BaCaPt2O6 (Amm2) | r2SCAN+D3(BJ)-ATM | mean atomic volume 13 Å³ per atom